Computed values

Q: What does r2SCAN+rVV10 on rescaled PBEsol geometries give for the [001] step on the (110) surface of molybdenum disilicide (C11b structure, unreconstructed, one layer high, from the vicinal (530) surface with terraces 9.0 Å wide) (remark: this method missed its lab check)?
A: The step energy per repeat unit along the edge is 1274 meV and the step line energy is 163.0 meV/Å.